Calculated properties

When a Si atom (bonded to 4 O at 1.61 to 1.75 Å; 2.5 Å from the defect's centre; 4.6 Å into the amorphous SiO2 from the interface at the Si face (0001) of 4H-SiC) at an O vacancy (charge +1; spin moment 1 μB; 5.4 Å into the amorphous SiO2 from the interface at the C face (000-1) of 4H-SiC) in a stack of nitrided SiO2/4H-SiC (polar faces) is calculated with PBEsol ΔSCF on HSE06 geometries (remark: atoms' shifts narrowly missed their lab check; one small model of the interface; the carrier is trapped on other atoms nearby; the frozen core made Si's shifts 12% too large in test molecules; includes this model's interface dipole), the Si 2p binding energy shift due to final-state effects, relative to the average inside the 4H-SiC with the defect absent is 1.29 eV.